First-principles data

Formula & Case & Method & Remark & Result \\
\hline
amorphous In-Ga-Zn oxide (In:Ga:Zn = 1:2:1) & O atom (neighbours Zn at 1.87 Å (which has 4 O), Ga at 1.90 Å (3 O), In at 2.04 Å (5 O); 3.27 Å from the defect) at an O vacancy (charge 0; the missing O was bonded to 2 Ga and 1 Zn; nearest metals Zn at 1.6 Å, Ga at 1.7 Å, Ga at 2.3 Å, Ga at 2.8 Å and Zn at 3.7 Å) & r2SCAN & not checked against measurements; a learned potential made the glass; with the core hole its sign may differ & initial-state O 1s binding-energy shift (relative to its element's mean in the defect-free film) -0.17 eV; initial-state O 1s binding-energy shift (relative to the same atom without the defect) -0.42 eV \\
amorphous indium zinc oxide with an atomic In:Zn ratio of 1:3 & O atom (bonded to 4 Zn; 2.79 Å from the defect) at an O vacancy holding one H (charge +1; as H on metal; the missing O was bonded to 1 In and 3 Zn; nearest metals Zn at 1.8 Å, In at 2.1 Å, Zn at 2.5 Å, Zn at 2.6 Å and Zn at 2.9 Å) & r2SCAN & not checked against measurements; a learned potential made the glass; without the cell's charged background, about 0.2 eV higher per unit of positive charge; with the core hole its sign may differ & initial-state O 1s binding-energy shift (relative to its element's mean in the defect-free film) 0.04 eV; initial-state O 1s binding-energy shift (relative to the same atom without the defect) 0.25 eV \\
the aqueous cleavage of the Si-Si bond of Si(NH2)3-SiH3 (a cluster model of silicon-rich nitride) by HF2⁻ & 3 further explicit waters, etchant at 1 mol/L, associative path & ωB97M-V/SMD//B3LYP-D4 & this method missed its lab check & Gibbs energy of the third intermediate relative to the separated reactants (with the bond broken and a new group on the center, 25 °C) -40.0 kJ/mol; Gibbs energy of the fourth transition state relative to the separated reactants (H transfer, 25 °C) -11.5 kJ/mol; Gibbs energy of the product complex relative to the separated reactants (25 °C) -133.1 kJ/mol \\
Σ3 (55$\bar{1}$)/(117)[1$\bar{1}$0] asymmetric tilt grain boundary of CsCl-structured IrAl & - & PBEsol + Landauer transport & the same calculation in r2SCAN missed its lab check on pure metals' clean boundaries; a lower structure may exist; may not be converged & specific resistance 8.54 fΩ m²; mean electron reflection probability (incident from the (55-1) grain) 73.2 %; mean electron reflection probability (incident from the (117) grain) 74.6 %; Landauer conductance per area 0.08649 ×10¹⁵ S/m² \\
overall reaction Mo(C$_6$H$_6$)$_2$(g) + 4 SiH$_2$I$_2$(g) = MoSi$_2$(s) + 2 C$_6$H$_6$(g) + 2 SiI$_4$(g) + 4 H$_2$(g) & - & CCSD(T) with measured sublimation enthalpies and rev-vdW-DF2's formation energy of the solid & - & reaction enthalpy at 298 K -3.57 eV \\
a 2-atom Pd cluster on Ag(111) & lowest flat-lying form & r2SCAN+rVV10 & - & shortest Pd-Pd distance within the cluster 2.67 Å; shortest distance to a surface Ag atom 2.64 Å; net Bader charge on the cluster -0.31 e; net Hirshfeld spin moment on the cluster 0.0 μB; adhesion energy against the free cluster frozen in this shape (positive if bound) 5.17 eV \\
gas-phase ligand metathesis Zr(N(CH$_3$)$_2$)4 + SiH$_2$Cl$_2$ ⟶ Zr(N(CH$_3$)$_2$)3Cl + SiH$_2$ClN(CH$_3$)$_2$ & - & ωB97X-D3(BJ) & - & Zr-N distance (reacting bond in the first reactant) 2.05 Å; Zr-N Mayer bond order (reacting bond in the first reactant) 0.90; Hirshfeld charge on the Zr in the first reactant 0.67 e; Si-Cl distance (reacting bond in the second reactant) 2.04 Å; Si-Cl Mayer bond order (reacting bond in the second reactant) 1.18; Hirshfeld charge on the Si in the second reactant 0.35 e \\
the reaction N2O* → NO* + N* on Rh(111) precovered with 3.0 CH2CHCH2 per nm² & 1.01 nm² cell & harmonic transition-state theory on r2SCAN+rVV10//rev-vdW-DF2 & the same calculation in rev-vdW-DF2 missed its lab check on clean surfaces' barriers; the slab's lower magnetic state isn't used & log10 of the forward rate constant in s⁻¹ (200 °C) 10.7; log10 of the forward rate constant in s⁻¹ (300 °C) 11.0; log10 of the forward rate constant in s⁻¹ (400 °C) 11.2; log10 of the backward rate constant in s⁻¹ (300 °C, per site at unit coverages) -5.6; log10 of the reaction probability per collision from the gas (300 °C, if the layer doesn't block it) 0.0 \\